| Crystal | Symmetry | Case | Theory | Remark | Result |
|---|---|---|---|---|---|
| monoclinic Ag5Al7 | Pm | Cd_Ag (site 1 of 4), site fraction 1/10 | r2SCAN | - | substitution energy 0.50 eV |
| orthorhombic ordered Mg0.5Zn1.5SiO4 | Imm2 | Al_Mg, site fraction 1/4 | GAM | doubtful: it includes the strain energy of another functional's geometry | substitution energy 2.05 eV |
| Mg2B | P-3m1 | - | r2SCAN | - | formation energy -0.08 eV/atom |
| monoclinic GaAl2N3(100) | C2/m | 6.2 Å thin film | PBEsol | - | electron affinity 3.31 eV |
| monoclinic Sn2PtS4Se2 | Cm | - | GLLB-SC | - | mean electron effective mass 0.80 m_e |
| tetragonal ordered Ta2Ge0.5Si0.5(101) | P4/mcc | 3.9 Å thin film | rev-vdW-DF2 | - | density of states within about 0.2 eV of the Fermi level 0.857 states/eV per atom |
| Pd4In3Al | R3 | neutral Pd-on-Al antisite, 32-atom cell | r2SCAN | - | mean outward shift of the defect site's first shell of neighbours 0.044 Å; largest shift of a host atom 0.238 Å |
| monoclinic La4AlSbS2 | P2/m | - | r2SCAN | - | density of states within about 0.4 eV of the Fermi level 0.524 states/eV per atom |
| SrAl2Te4 | P4/nbm | - | PET-OMat-S (machine-learned potential) | - | lowest optical phonon at the zone centre (negative if imaginary) 38.28 cm⁻¹ |
| tetragonal RbMnAs | P4/nmm | - | PBEsol+DMFT | doubtful: this method may have relaxed the cell to another structure than the given one | largest lasting moment of a d shell in the paramagnet 3.331 μB; largest instantaneous moment of a d shell 3.539 μB |
| tetragonal Ca4Ni3Bi8 | P-4m2 | neutral V_Ni (site 3 of 3), 30-atom simulation cell, with respect to the elemental phases | PBEsol | - | formation energy 0.50 eV |
| KHSeO3 | P-1 | (001) surface, 11.7 Å film | r2SCAN | - | ionization energy 5.70 eV |
| orthorhombic V4Ni2P3(010) | Amm2 | 10.5 Å thin film | PBEsol | - | surface energy 2.39 J/m2 |
| Al3NP2 | Imm2 | Ge substituting for N, 1 in 9 | PBEsol | - | substitution energy 3.91 eV |
| fcc Au(10-10) | - | 11.1 Å thin film | TM | doubtful | density of states within about 0.2 eV of the Fermi level 0.286 states/eV per atom |
| tetragonal Cs2PbCl2Br2 | I4/mmm | - | PET-OMat-S (machine-learned potential) | - | lowest optical phonon at the zone centre (negative if imaginary) 23.65 cm⁻¹ |
| tetragonal TiNb2Ru6Al3 | I4/mmm | neutral V_Ru (next to 4 Al and 4 Nb), periodic cell with 24 atoms | revTPSS | - | density of states within about 0.4 eV of the Fermi level 0.409 states/eV per atom |
| tetragonal MgLa3Ag4 | P4/mmm | - | rMS-RPBEl | - | density of states within about 0.4 eV of the Fermi level 0.860 states/eV per atom |
| FrLi2As | Pmmn | (010) surface, 14.1 Å film | PBEsol | - | surface energy 0.35 J/m2 |
| Zr2Ni3Ir | R-3m | - | PBEsol | doubtful: the cell and its end members may not have kept one structure | energy of mixing from ZrNi2 and ZrIr2 in the Fd-3m structure -75.26 meV/atom |
| Ta2Sn | I4/mmm | (110) surface, 10.0 Å film | r2SCAN | - | surface energy 1.73 J/m2 |
| orthorhombic YIrGe | Pnma | - | OFR2 | - | calculated band gap 0.00 eV |
| tetragonal CoNi3Cu4 | P4mm | Cd_Cu (site 2 of 3), site fraction 1/16 | PBEsol | - | density of states within about 0.4 eV of the Fermi level 0.874 states/eV per atom; spin polarisation near the Fermi level -54.61 %; net spin moment of the cell 12.51 μB; largest spin moment on one atom 1.669 μB |
| tetragonal TiNb4Mo5(110) | P4/mmm | 4.5 Å thin film | r2SCAN | doubtful | density of states within about 0.2 eV of the Fermi level 1.504 states/eV per atom |